Q: What does HSE06//r2SCAN+rVV10 give for the reaction 1/2 F2(g) → F(surface) on F-terminated Si(111) (one F per top Si atom) with 1.7 F per nm² additionally adsorbed (1.15 nm² surface cell) (remark: r2SCAN+rVV10 missed its lab check on metals; a rebuilt layer, which a real surface needn't reach)?
A: The mean reaction energy (from zero up to this coverage) is -3.18 eV.